Simulation summary

At the r2SCAN+rVV10 level, C13H10Cl2O3S in P-1 shows a bulk modulus of 12 GPa.
At the r²SCAN level, AlZn₄Ca₂Ge₃ in P4̄m2 shows a bulk modulus of 70 GPa.
According to r²SCAN, Al₂NiZr₆ in P6̄2m has a bulk modulus of 109 GPa.
At the r²SCAN level, Cu₂Pt₄Mg₂B in I4/mmm shows a bulk modulus of 174 GPa.